Computed values

Ti diffusion along the Σ3 (111)[1-10] symmetric tilt grain boundary in fcc Cu by r2SCAN meta-GGA (remark: this method missed its lab check) → Ti_Cu–V_Cu pair migration barrier along [1-10] 0.74 eV, Ti_Cu–V_Cu pair migration barrier along [11-2] 0.74 eV
lateral Ti transport along the coincidence interface of the (111) face of Cu with the Si-terminated (111) face of 3C-SiC, surface cell ratio 13:9, misorientation 13.9°, ε1 = -1.4% and ε2 = -1.4% in SiC by r2SCAN meta-GGA (remark: this method missed its lab check; an idealized interface) → Ti_Cu–V_Cu pair migration barrier along [-101] 1.39 eV, Ti_Cu–V_Cu pair migration barrier along [1-21] 1.39 eV